First-principles data

tetragonal WZnAl₂ (No. 119), (100) face, film thickness 3.7 Å by PET-MAD-S 1.6 (machine-learned potential) => surface energy 2.26 J/m2
monoclinic Ti₄CO₅ (No. 12), (100) face, film thickness 18.3 Å by hybrid DFT (HSE06) (remark: doubtful: it includes the strain energy of another functional's geometry) => surface energy 0.68 J/m2
orthorhombic Ca₂GeS₄ (No. 70), (010) face, film thickness 12.1 Å by MACE-MPA-0 (machine-learned potential) => surface energy 0.56 J/m2
monoclinic Bi₃SbTe₂ (No. 15), (010) face, film thickness 20.9 Å by BEEF-vdW (remark: doubtful: it includes the strain energy of another functional's geometry) => surface energy 0.20 J/m2
orthorhombic PtGe₂ (No. 58), (110) face, film thickness 16.9 Å by WC (remark: doubtful: it includes the strain energy of another functional's geometry) => surface energy 1.01 J/m2
tetragonal W₄Mn (No. 87), (100) face, film thickness 6.9 Å by DFT-PBEsol => surface energy 3.71 J/m2
InGaSb2 (I-42d), (110) surface, 11.2 Å film by DFT-PBEsol => surface energy 0.51 J/m2
tetragonal Co₂Pt₃Cu (No. 123), (101) face, film thickness 7.8 Å by DFT-PBEsol => surface energy 2.36 J/m2
rhombohedral MgScS₂ (No. 166), (11-20) face, film thickness 7.2 Å by PET-OMat-S (machine-learned potential) => surface energy 0.92 J/m2
orthorhombic Mg₂MnGaN₄ (No. 31), (010) face, film thickness 11.4 Å by MS1 (remark: doubtful: it includes the strain energy of another functional's geometry) => surface energy 1.33 J/m2
LaRuIn4 (Pmma), (001) surface, 22.2 Å film by hybrid DFT (HSE06) (remark: doubtful: it includes the strain energy of another functional's geometry) => surface energy 1.03 J/m2
hexagonal MgPbSSe (No. 187), (11-20) face, film thickness 4.0 Å by SCAN+rVV10 (remark: doubtful: it includes the strain energy of another functional's geometry) => surface energy 0.29 J/m2
tetragonal TiVW (No. 129), (100) face, film thickness 9.3 Å by hybrid DFT (HSE06) (remark: doubtful: it includes the strain energy of another functional's geometry) => surface energy 2.60 J/m2
tetragonal FeNi₅Ga₂ (No. 139), (100) face, film thickness 5.5 Å by DFT-PBEsol => surface energy 1.98 J/m2
layered perovskite K₂NiF₄, (001) face, film thickness 6.5 Å by hybrid DFT (HSE06) (remark: not the ground state) => surface energy 0.19 J/m2
tetragonal CaTaGe (No. 129), (101) face, film thickness 7.2 Å by DFT (LDA) (remark: doubtful: it includes the strain energy of another functional's geometry) => surface energy 1.82 J/m2
tetragonal Co₄PdAl₅ (No. 123), (101) face, film thickness 5.5 Å by SevenNet-l3i5 (machine-learned potential) => surface energy 2.09 J/m2
MgAg2Zn (Fm-3m), (110) surface, 4.5 Å film by DFT (r2SCAN) => surface energy 0.89 J/m2
L12 Pd3Sn (Pm-3m), (311) surface, 7.2 Å film by rev-vdW-DF2 (remark: doubtful: it includes the strain energy of another functional's geometry) => surface energy 1.68 J/m2
monoclinic Ga₅P₂As₂Sb (No. 5), (100) face, film thickness 13.4 Å by TM (remark: doubtful: it includes the strain energy of another functional's geometry) => surface energy 1.03 J/m2
trigonal MgAs₂O₆ (No. 162), (11-20) face, film thickness 4.8 Å by hybrid DFT (HSE06) => surface energy 1.23 J/m2
tetragonal Hf₅Zn (No. 123), (110) face, film thickness 8.9 Å by HSE03 (remark: doubtful: it includes the strain energy of another functional's geometry) => surface energy 1.75 J/m2
cubic TiPdZn₂ (No. 216), (110) face, film thickness 6.5 Å by r²SCAN+SOC => surface energy 1.65 J/m2
monoclinic Mn₃Ga₂Al₂ (No. 12), (100) face, film thickness 8.1 Å by SevenNet-l3i5 (machine-learned potential) => surface energy 1.08 J/m2
MgWRh2 (P4/mmm), (110) surface, 4.0 Å film by DFT (LDA) => surface energy 2.59 J/m2
orthorhombic LaRhSi₂ (No. 63), (001) face, film thickness 4.2 Å by DFT (r2SCAN) (remark: doubtful: it includes the strain energy of another functional's geometry) => surface energy 1.36 J/m2
tetragonal ScHfCu (No. 129), (100) face, film thickness 7.8 Å by DFT (r2SCAN) => surface energy 1.85 J/m2
ScPd4As2 (P42/mnm), (001) surface, 10.0 Å film by hybrid DFT (HSE06) (remark: doubtful: it includes the strain energy of another functional's geometry) => surface energy 1.16 J/m2
trigonal PdNi₅ (No. 164), (10-10) face, film thickness 6.6 Å by DFT (r2SCAN) => surface energy 2.12 J/m2
tetragonal Zr₄Ag (No. 139), (101) face, film thickness 9.4 Å by DFT-PBEsol => surface energy 1.91 J/m2
CoCuSn6 (R-3), (10-10) surface, 8.8 Å film by BEEF-vdW (remark: doubtful: it includes the strain energy of another functional's geometry) => surface energy 0.55 J/m2
monoclinic ScHfAu₄ (No. 12), (010) face, film thickness 3.5 Å by HSE12s (remark: doubtful: it includes the strain energy of another functional's geometry) => surface energy 1.67 J/m2